When the bimolecular gas-phase exchange SnHCl + BH3 → SnH2 + BH2Cl is calculated with collision-limit rate theory on ωB97M-V//ωB97X-D3(BJ) (remark: not checked against measurements; no saddle was found, and the real rate may be far lower; the pair may be trapped as a complex), the log10 of the upper-bound bimolecular rate constant in cm³/(molecule·s) at 100 °C (high-pressure limit) is -14.2, the log10 of the upper-bound bimolecular rate constant in cm³/(molecule·s) at 200 °C (high-pressure limit) is -13.1, the log10 of the upper-bound bimolecular rate constant in cm³/(molecule·s) at 300 °C (high-pressure limit) is -12.4 and the log10 of the upper-bound bimolecular rate constant in cm³/(molecule·s) at 400 °C (high-pressure limit) is -11.9.

We ran collision-limit rate theory on r2SCAN-D4//ωB97X-D3(BJ) on the bimolecular gas-phase exchange NbI5 + Al(CH3)2Cl → NbClI4 + Al(CH3)2I (remark: not checked against measurements; no saddle was found, and the real rate may be far lower; one step's saddle wasn't found in DFT) and found that its log10 of the upper-bound bimolecular rate constant in cm³/(molecule·s) at 100 °C (high-pressure limit) is -9.8, its log10 of the upper-bound bimolecular rate constant in cm³/(molecule·s) at 200 °C (high-pressure limit) is -9.8, its log10 of the upper-bound bimolecular rate constant in cm³/(molecule·s) at 300 °C (high-pressure limit) is -9.7 and its log10 of the upper-bound bimolecular rate constant in cm³/(molecule·s) at 400 °C (high-pressure limit) is -9.6.

When the protonolysis reaction ScBr3(g) + CH3SH(g) → Sc(CH3S)Br2(g) + HBr(g) is calculated with collision-limit rate theory on CCSD(T)//ωB97X-D3(BJ) (remark: the same calculation in ωB97M-V missed its lab check on rates; no saddle was found, and the real rate may be far lower), the log10 of the upper-bound bimolecular rate constant in cm³/(molecule·s) at 100 °C (high-pressure limit) is -19.8, the log10 of the upper-bound bimolecular rate constant in cm³/(molecule·s) at 200 °C (high-pressure limit) is -17.7, the log10 of the upper-bound bimolecular rate constant in cm³/(molecule·s) at 300 °C (high-pressure limit) is -16.3 and the log10 of the upper-bound bimolecular rate constant in cm³/(molecule·s) at 400 °C (high-pressure limit) is -15.3.

When the protonolysis reaction ScCl3(g) + PH3(g) → Sc(PH2)Cl2(g) + HCl(g) is calculated with collision-limit rate theory on r2SCAN-D4//ωB97X-D3(BJ) (remark: the same calculation in ωB97M-V missed its lab check on rates; no saddle was found, and the real rate may be far lower), the log10 of the upper-bound bimolecular rate constant in cm³/(molecule·s) at 100 °C (high-pressure limit) is -30.3, the log10 of the upper-bound bimolecular rate constant in cm³/(molecule·s) at 200 °C (high-pressure limit) is -25.6, the log10 of the upper-bound bimolecular rate constant in cm³/(molecule·s) at 300 °C (high-pressure limit) is -22.5 and the log10 of the upper-bound bimolecular rate constant in cm³/(molecule·s) at 400 °C (high-pressure limit) is -20.3.

When the protonolysis reaction Al(OH)Cl2(g) + H2O(g) → Al(OH)2Cl(g) + HCl(g) is calculated with collision-limit rate theory on PBE0-D3(BJ)//ωB97X-D3(BJ) (remark: the same calculation in ωB97M-V missed its lab check on rates; no saddle was found, and the real rate may be far lower), the log10 of the upper-bound bimolecular rate constant in cm³/(molecule·s) at 100 °C (high-pressure limit) is -12.8, the log10 of the upper-bound bimolecular rate constant in cm³/(molecule·s) at 200 °C (high-pressure limit) is -12.1, the log10 of the upper-bound bimolecular rate constant in cm³/(molecule·s) at 300 °C (high-pressure limit) is -11.6 and the log10 of the upper-bound bimolecular rate constant in cm³/(molecule·s) at 400 °C (high-pressure limit) is -11.2.

When the gas-phase protolysis Cu(iPr-amd) + CH3CH(CH3)OH → Cu(CH3CH(CH3)O) + HiPr-amd (HiPr-amd: N,N'-diisopropylacetamidine, iPr-amd: N,N'-diisopropylacetamidinate) is calculated with collision-limit rate theory on r2SCAN-D4//ωB97X-D3(BJ) (remark: the same calculation in ωB97M-V missed its lab check on rates; no saddle was found, and the real rate may be far lower; the pair may be trapped as a complex), the log10 of the upper-bound bimolecular rate constant in cm³/(molecule·s) at 100 °C (high-pressure limit) is -15.3, the log10 of the upper-bound bimolecular rate constant in cm³/(molecule·s) at 200 °C (high-pressure limit) is -14.0, the log10 of the upper-bound bimolecular rate constant in cm³/(molecule·s) at 300 °C (high-pressure limit) is -13.1 and the log10 of the upper-bound bimolecular rate constant in cm³/(molecule·s) at 400 °C (high-pressure limit) is -12.5.

When the gas-phase ligand exchange via proton transfer AlF3 + (CH3)3CNH2 → Al((CH3)3CNH)F2 + HF is calculated with collision-limit rate theory on CCSD(T)//ωB97X-D3(BJ) (remark: the same calculation in ωB97M-V missed its lab check on rates; no saddle was found, and the real rate may be far lower; the pair may be trapped as a complex), the log10 of the upper-bound bimolecular rate constant in cm³/(molecule·s) at 100 °C (high-pressure limit) is -21.5, the log10 of the upper-bound bimolecular rate constant in cm³/(molecule·s) at 200 °C (high-pressure limit) is -19.1, the log10 of the upper-bound bimolecular rate constant in cm³/(molecule·s) at 300 °C (high-pressure limit) is -17.6 and the log10 of the upper-bound bimolecular rate constant in cm³/(molecule·s) at 400 °C (high-pressure limit) is -16.5.

When the gas-phase abstraction Al(C2H5)3 + Br → Al(CH3CH)(C2H5)2 + HBr is calculated with collision-limit rate theory on r2SCAN-D4//ωB97X-D3(BJ) (remark: no saddle was found, and the real rate may be far lower; the pair may be trapped as a complex), the log10 of the upper-bound bimolecular rate constant in cm³/(molecule·s) at 100 °C (high-pressure limit) is -9.5, the log10 of the upper-bound bimolecular rate constant in cm³/(molecule·s) at 200 °C (high-pressure limit) is -9.5, the log10 of the upper-bound bimolecular rate constant in cm³/(molecule·s) at 300 °C (high-pressure limit) is -9.4 and the log10 of the upper-bound bimolecular rate constant in cm³/(molecule·s) at 400 °C (high-pressure limit) is -9.4.

We ran collision-limit rate theory on PW6B95-D3(BJ)//ωB97X-D3(BJ) on the bimolecular gas-phase exchange CuI + AlH(CH3)2 → CuH + Al(CH3)2I (remark: not checked against measurements; no saddle was found, and the real rate may be far lower; the pair may be trapped as a complex) and found that its log10 of the upper-bound bimolecular rate constant in cm³/(molecule·s) at 100 °C (high-pressure limit) is -10.6, its log10 of the upper-bound bimolecular rate constant in cm³/(molecule·s) at 200 °C (high-pressure limit) is -10.5, its log10 of the upper-bound bimolecular rate constant in cm³/(molecule·s) at 300 °C (high-pressure limit) is -10.4 and its log10 of the upper-bound bimolecular rate constant in cm³/(molecule·s) at 400 °C (high-pressure limit) is -10.3.

When the gas-phase abstraction VOCl3 + SiCl3 → VOCl2 + SiCl4 is calculated with collision theory for hard spheres 5 Å across (remark: not checked against measurements; no saddle was found, and the real rate may be far lower), the log10 of the upper-bound bimolecular rate constant in cm³/(molecule·s) at 100 °C (high-pressure limit) is -9.6, the log10 of the upper-bound bimolecular rate constant in cm³/(molecule·s) at 200 °C (high-pressure limit) is -9.5, the log10 of the upper-bound bimolecular rate constant in cm³/(molecule·s) at 300 °C (high-pressure limit) is -9.5 and the log10 of the upper-bound bimolecular rate constant in cm³/(molecule·s) at 400 °C (high-pressure limit) is -9.5.